Calculated properties

Formula; Symmetry; Theory; Formation energy [eV per atom]
Cs1 Pd5 S2 Sn1; P4/mmm; r2SCAN+rVV10; -0.66
In2(CH3)4(B12H12); C2/m; r2SCAN+rVV10; -0.16
Br2 Ca3 Cu2 O4; I4/mmm; optB86b-vdW; -2.03
LiCu2VS4; Fmm2; DFT-r2SCAN; -0.89
Cu4 K1 P2; Cmmm; DFT-r2SCAN; -0.23
Ga2GeO5; C2/m; DFT-r2SCAN; -1.95
Br4 Cu1 Ga1; P-42c; r2SCAN+rVV10; -0.75
Ga1 Pt1 Si1; F-43m; DFT-r2SCAN; -0.54